NdCu4Au (F-43m); r2SCAN; elastic modulus c11 176 GPa; elastic modulus c12 96.2 GPa; elastic modulus c44 34.4 GPa
CuNiCoSe₄ (Imma); r2SCAN; Cu 3d orbital occupancy per atom 9.6; normalized first moment of the occupied Cu 3d projected density of states about EF -2.81 eV; Ni 3d orbital occupancy per atom 8.6; normalized first moment of the occupied Ni 3d projected density of states about EF -2.78 eV; Co 3d orbital occupancy per atom 7.7; normalized first moment of the occupied Co 3d projected density of states about EF -1.95 eV
C₁₂H₆N₂S₃ (P-1); r2SCAN + SOC; spin splitting ΔEVB 0.00 meV; valence-band spin-splitting coefficient α 0.00 eV Å; SOC-induced conduction-band spin splitting 0.00 meV; k-linear conduction-band spin-splitting coefficient 0.00 eV Å
BaHgGeS₄ (Ama2); r2SCAN+rVV10; c-axis electron effective mass 0.49 m0; electron effective mass me* along the a direction 0.57 m0; electron m* (∥ b) 0.70 m0
Li₃PaSn₂S₆ (C2/m); r2SCAN; heat of formation -1.2 eV/atom
Mg₂Rh₄AlSi (P4/mmm); r2SCAN; density of electronic states at εF 0.18 per eV per atom
NiBi₄ (P4/nbm); r2SCAN+rVV10; worst-axis resistivity scaling figure of merit ρ0 × λ 17.1 ×10⁻¹⁶ Ω m²
Hf₇SiO₁₆ (P-1); r2SCAN shifted to the HSE06 gap; refractive index at 589 nm in a direction 43° from the b axis 2.02; refractive index at 17° from [001] at a wavelength of 589 nm 2.08; index of refraction at 589 nm along a principal axis tilted 48° from a 2.09
MnSnS₃ (Pnma); r2SCAN+rVV10 (remark: metallic, and in good metals electrons carry most of the heat); ratio of bulk to shear moduli (K/G) 1.63; longitudinal sound velocity vL 3.87 km/s; speed of sound (transverse waves) 2.25 km/s; Debye-averaged speed of sound 2.50 km/s; Debye temperature TD 273 K; minimum lattice thermal conductivity 0.63 W m-1 K-1
CaMnSe₂ (P-3m1); r2SCAN; magnetic moment 0.0 μ_B/atom
ZnSc₂S₄ (Fd-3m); r2SCAN; ratio of bulk to shear moduli (K/G) 2.22; longitudinal sound velocity vL 6.36 km/s; speed of sound (transverse waves) 3.37 km/s; Debye-averaged speed of sound 3.77 km/s; Debye temperature TD 409 K; minimum lattice thermal conductivity 0.97 W m-1 K-1
Sc₂HfAl₃ (Imma); r2SCAN; D(EF) with spin-orbit interaction 0.66 per eV per atom; cohesive energy with SOC 4.57 eV/atom
Er₆Ni₂Ga (Immm); r2SCAN; ε1 at 633 nm -3.7; imaginary part of the dielectric function at 633 nm 21
C₁₁H₁₅N₅O₃ (P-1); r2SCAN+rVV10; energy above the convex hull 133 meV per atom; cohesive energy (E_coh) 4.79 eV/atom; calculated density 1.48 g cm⁻³
Cs2EuI4 (I4/mmm); r2SCAN+rVV10; size of the spin moment per europium atom with spin-orbit interaction included 6.88 μ_B; net spin magnetic moment including spin–orbit interaction 6.98 μB per formula unit
KPuP₂S₇ (P2₁/c); r2SCAN; electron density-of-states effective mass 12 m0; Nc at 300 K 1e+21 cm⁻³; energy of the next same-spin conduction band above the lowest conduction band 0.00 eV; separation between the spin-up and spin-down conduction band minima 1.10 eV; hole mass 45 m0; DOS effective mass m*_DOS (holes) 9.2 m0